DFT results

crystal & space group & theory & result \\
\hline
Mg$_{5}$Bi$_{2}$Te$_{2}$ & P-4m2, no. 115 & r2SCAN+rVV10 & modulus of rigidity 16 GPa; E 42 GPa \\
LuBi$_{3}$O$_{6}$ & R-3, no. 148 & DD-r2SCANH with spin-orbit coupling & theoretical bandgap energy 3.71 eV \\